Calculated properties

compound, space group, system, method, remark, result
Pb-doped polar orthorhombic ZrO2 (Pca2₁) with Pb on 6.25% of cation sites and charge-compensating vacancies on 3.12% of O sites, -, "at zero stress, single quasirandom Zr30Pb2O62 supercell without domain walls, tensor axes: 1 long axis, 3 along P (P = 0 in fluorite)", DFT (LDA), not checked against measurements, stiffness matrix element C44 81 GPa; stiffness matrix element C55 82 GPa; stiffness matrix element C66 106 GPa
a-InGaZnO4 (cooling rate 270 K/ps), -, "In atom (bonded to 5 O at 2.10 to 2.20 Å), defect-free, melt-quenched sample 1", r2SCAN with semicore states, "such values missed their lab check, which had only other elements; a learned potential made the glass", ¹¹⁵In NQCC (C_Q) 255 MHz
hexafluorobutadiene adsorbed on bare α-Al2O3(0001), -, "coverage 0.73 per nm², intact", r2SCAN+rVV10, -, deformation energy of the substrate 2.98 eV; deformation energy of the adsorbate 3.38 eV; adsorbate-surface interaction energy E_int at the adsorbed geometry -7.82 eV; nonlocal dispersion component of E_ads -0.51 eV
"amorphous mixed oxide of indium, gallium and zinc in the atomic proportions 4:2:3", -, "O atom (of a hydroxyl; neighbours Ga at 1.90 Å (which has 5 O), Zn at 1.96 Å (4 O); H at 0.981 Å; 0.98 Å from the defect) at interstitial H (charge -1; as a hydroxyl; nearest metals Zn at 2.4 Å, Ga at 2.5 Å, Zn at 3.0 Å, In at 3.2 Å and Ga at 3.3 Å)", r2SCAN ΔSCF, "a learned potential made the glass; it may ionize in a larger cell; metals trap two of the electrons, and in HSE06 such forms are almost never as stable as charge +1; includes a lasting rearrangement of the glass; without the cell's charged background, about 0.2 eV higher per unit of positive charge", ΔEB(O 1s) with respect to the pristine-film O average 1.48 eV
clean (110)-oriented tungsten surface, -, "one impact of a neutral 25 eV F atom, incidence ⊥ surface, top-layer W 0.87 Å off the incident axis, another W 0.84 Å off it at depth 2.1 Å, slab T = 0 K, depth from the top host atom (+ below, − above)", r2SCAN molecular dynamics, "one trajectory, not a mean", depth coordinate of the projectile at time 0.5 fs -3.01 angstrom; depth coordinate of the projectile at time 4.3 fs -2.38 angstrom; depth coordinate of the projectile at time 8 fs -1.75 angstrom; depth coordinate of the projectile at time 11.8 fs -1.12 angstrom; depth coordinate of the projectile at time 13.8 fs -0.88 angstrom; depth coordinate of the projectile at time 17 fs -0.72 angstrom
"ZrCl4 on the Si(100)-(2×1):Cl surface, one Cl on every dimer atom", -, "adsorbed without dissociation, 0.85/nm²", RPBE-D3//r2SCAN+rVV10, not checked against measurements, adsorption energy (negative if bound) -0.29 eV
α-cristobalite SiO2(101) with 4.9 single silanols per nm², -, "Cl atom (in Cl2HMoOS; bonded to Mo; one of 2 alike) of the adsorbed product of the step O-MoOCl3* + H2S → O-MoOCl2(SH)* + HCl (earlier: MoOCl4 binds at O-H and loses Cl as HCl), coverage 0.61 per nm²", PBEsol ΔSCF on r2SCAN+rVV10 geometries, not checked against measurements; the product may have lower forms, ΔBE(Cl 2p3/2) vs. Cl bonded to Mo in MoOCl4(g) -0.72 eV
bare (0001)-oriented cobalt surface, -, "F atom (bonded to C; one of 6 alike) of intact adsorbed hexafluorobutadiene, surface concentration Γ = 1.19 nm⁻²", r2SCAN ΔSCF on r2SCAN+rVV10 geometries, not checked against measurements, "F 1s binding energy shift relative to F bonded to C in gas-phase C4F6 (1.35 Å from its heavy neighbor), with the adsorbate-free surface's work function added -2.64 eV; initial-state part of the F 1s shift (relative to F bonded to C in gaseous C4F6, 1.35 Å from its heavy neighbour, after adding the adsorbate-free surface's work function) 0.21 eV; final-state (screening) part of the F 1s shift (relative to F bonded to C in gaseous C4F6, 1.35 Å from its heavy neighbour, after adding the adsorbate-free surface's work function) -2.85 eV"
amorphous InZnO_x (In/Zn = 1/3), -, "O atom (bonded to 2 In and 2 Zn at 1.95 to 2.22 Å), defect-free, melt-quenched sample 4", LAK on r2SCAN geometries, "such values missed their lab check; a learned potential made the glass; the sign means little, as η is near 1", nuclear quadrupole coupling constant C_Q of ¹⁷O -1.72 MHz
reaction TaBr* + H* → Ta* + HBr* on Si-terminated TaSi2(10-12), -, -, harmonic transition-state theory on rev-vdW-DF2, this method missed its lab check on barriers; the saddle is mainly another motion than the bond's breaking, "log10 of the forward rate constant in s⁻¹ at 200 °C, per site at unit coverages -15.4; log10 of the forward rate constant in s⁻¹ at 300 °C, per site at unit coverages -10.2; log10 of the forward rate constant in s⁻¹ at 400 °C, per site at unit coverages -6.6; log10 kb (s⁻¹ per site, unit coverages) at 300 °C 12.7"
MoP, No. 187, "free-standing 0.96 nm diameter [0001] nanowire, 16 atoms/cell, cell formula Mo8P8", DFT-r2SCAN, -, "broken-bond fraction of the ideal bulk-truncated structure (bulk bonds ≤ 2.94 Å) 21 %; undercoordinated atom fraction (as cut, before relaxation) 62 %"
amorphous In-Ga-Zn oxide (In:Ga:Zn = 10:1:1), -, "O atom (bonded to 2 In and 1 Ga; 2.70 Å from the defect) at interstitial H (charge +1; as a hydroxyl; nearest metals In at 2.6 Å, In at 2.7 Å, In at 2.7 Å, Ga at 2.9 Å and In at 3.0 Å)", HSE06 on r2SCAN geometries, such values missed their lab check; a learned potential made the glass, nuclear quadrupole coupling constant C_Q of ¹⁷O 6.76 MHz
"terminal O with a dangling bond, attached to one Si, near the interface of SiO2 on Si(001) in model 3", -, "depth in a-SiO2 = 5.4 Å, relative to interface 1", HISS, one site in one model; shallow levels aren't counted, "q(EF = E_VBM), Si 0.00 e; thermodynamically stable charge state for EF at the Si CBM -1 e"
bare (110)-oriented molybdenum surface, -, "ordered monolayer of the alkyne C6H10 (R-C≡CH → RCC* + ½ H2, R = butyl), packing density 4.09 molecules/nm², 2 per supercell", BEEF-vdW on rev-vdW-DF2 geometries, this kind of calculation missed its lab check; such changes were mostly too negative, coating-induced work function change -0.72 eV
BPSG with an atomic ratio B:P:Si = 3:2:14 (modeled as Si28B6P4O75), -, "one H2O molecule, migration bottleneck in a single cell, within a ring of 7 Si, 1 B, 3 P and 11 O, nearest atom of the unperturbed glass 2.12 Å from the center, H–O the shortest contact at 1.80 Å", r2SCAN on r2SCAN+rVV10 geometries, not checked against measurements; the glass is a bond-switching model, "Ea for permeation (highest transition state on the easiest route through the glass vs. the free gas) 0.05 eV; bottleneck energy of the easiest diffusion path through the glass, relative to the most stable site 0.89 eV"
cubic diamond (C), -, "aluminum interstitial (Al_{i}), [defect] = 1×10²⁰ cm⁻³, q = -1, ignoring scattering from mobile carriers", r2SCAN + T-matrix and Boltzmann transport, this method missed its lab check on dopants that give free carriers, loss of lattice thermal conductivity (LTC) at 300 K 78 %; excess thermal resistivity at 300 K 1.5 m K/kW
breakdown of Al(CH3)Br2 already adsorbed on Al/Sc-terminated Al3Sc(111) into AlBr2* and CH3*, -, -, harmonic transition-state theory on rev-vdW-DF2, this method missed its lab check on barriers, "log10 of the rate constant of the forward reaction in s⁻¹ at 200 °C 2.6; log10 of the rate constant of the forward reaction in s⁻¹ at 300 °C 4.2; log10 of the rate constant of the forward reaction in s⁻¹ at 400 °C 5.3; log10 kb (s⁻¹ per site, unit coverages) at 300 °C 7.8; log10 of the reaction probability per gas-surface collision at 300 °C 0.0"
"a 2-atom Ta cluster on bare Ge(100), with buckled dimers (p(2×2))", -, "lowest form found, including any reaction with the surface", HSE06+D3(BJ)//r2SCAN+rVV10, "the same calculation in r2SCAN+rVV10 missed its lab check; may include a change of the surface itself; it reacts with the surface, and a lower structure may well be missing", Eb = [n E_adatom/slab − E_cluster/slab − (n − 1) E_slab]/n 0.16 eV; binding energy per atom relative to free atoms (positive = bound) 6.65 eV
the gas-phase dissociative ionization e⁻ + YCl2(OEt) → YCl(OEt)⁺ + Cl + 2 e⁻, -, -, B2GP-PLYP-D3(BJ)//ωB97X-D3(BJ), not checked against measurements, 0 K thermochemical threshold energy 11.18 eV
Mo(110)/a-SiO2/Mo(110) (+1.8 O/nm²), -, O atom (bonded to 2 Si at 1.64 to 1.70 Å with an angle of 102°; 3.6 Å from the defect's centre; 3.2 Å into the amorphous SiO2 from the electrode's outer plane) at Cl on O's site (2.0 Å into the amorphous SiO2 from the electrode's outer plane) in a stack, PBEsol ΔSCF on r2SCAN geometries, "atoms' shifts narrowly missed their lab check; one small model of the interface; the stack has a lower, rebuilt form; includes a wider rearrangement of the stack; atoms move off their sites; a final state screened by an electron from the metal, up to 1 eV under the poorly screened one; the oxide's binding energies are probably too high", "O 1s binding energy relative to the Fermi level, calibrated to one measured line 531.07 eV"
"amorphous mixed oxide of indium, gallium and zinc in the atomic proportions 2:1:2", -, "Ga atom (bonded to 5 O; 2.75 Å from the defect) at an O vacancy holding one H (charge -1; as H on metal; the missing O was bonded to 1 In, 1 Ga and 2 Zn; nearest metals Ga at 1.5 Å, In at 1.9 Å, Zn at 2.2 Å, In at 3.0 Å and In at 3.6 Å)", LAK on r2SCAN geometries, "such values missed their lab check; a learned potential made the glass; metals trap two of the electrons, and in HSE06 such forms are almost never as stable as charge +1", ⁷¹Ga NMR quadrupolar coupling parameter C_Q 23.6 MHz
α-Si3N4, -, "silicon-site iridium (IrSi), 6c Wyckoff site, 4 N neighbors, mean distance 1.74 Å", DFT-HSE06, -, "minimum Ir–N interatomic distance in charge state -2 2.02 angstrom; off-center distance of the Ir dopant, charge state -2 0.47 angstrom; minimum Ir–N interatomic distance in charge state -3 1.99 angstrom; off-center distance of the Ir dopant, charge state -3 0.61 angstrom; minimum Ir–N interatomic distance in charge state -4 2.03 angstrom; off-center distance of the Ir dopant, charge state -4 0.71 angstrom"
amorphous phosphosilicate with a 1:8 phosphorus-to-silicon atom ratio (represented by Si32P4O74), -, "reaction P=O + NH3 → P(NH2)-OH of one molecule with one P=O bond, at one 1.45 Å bond picked for a low transition state and for a low product, with the attacked P bonded to 4 O, and the double bond's O to 1 P, at the transition state", r2SCAN+rVV10, the glass is a bond-switching model, imaginary normal-mode frequency with the remainder of the glass matrix immobilized 1322 1/cm; distance from the attacked P to the double bond's O 1.54 Å; P···N separation of the attacked centre and the guest molecule's N 1.89 angstrom; distance between the N of the molecule and the transferred H 1.31 angstrom; distance from the double bond's O to the transferred H 1.23 Å
gaseous InF3(OMe2), -, name: (dimethyl ether)trifluoroindium, ωB97M-V//ωB97X-D3(BJ), -, contribution of oxygen 2p atomic orbitals to the molecular orbital that loses an electron on vertical ionization 61 %; contribution of hydrogen 1s atomic orbitals to the molecular orbital that loses an electron on vertical ionization 20 %; contribution of carbon 2p atomic orbitals to the molecular orbital that loses an electron on vertical ionization 10 %; contribution of fluorine 2p atomic orbitals to the molecular orbital that loses an electron on vertical ionization 6 %; r_rms of the orbital vacated on vertical ionisation 1.6 angstrom